Simulation summary

Formula & Symmetry & System & Functional & Refractive index n at 589 nm with electron-hole interaction & observed \\
\hline
Ba2ScSbO6 & Fm-3m & - & HSE06+BSE & 2.147 & - \\
Mg2GeO4 & Fd-3m & -1% biaxial strain in the (001) plane & HSE06+BSE & 1.836 & unstrained Mg2GeO4 (spinel, Fd-3m): refractive index = 1.768 (at 589 nm) \\
F8SiSr2 & C2/m, No. 12 & uniaxial strain ε = +1% along [001] & HSE06+BSE & 1.496 & - \\
K2LaO4Y & P2/m, No. 10 & applied [010]–[001] shear of +2.25% & HSE06+BSE & 1.993 & - \\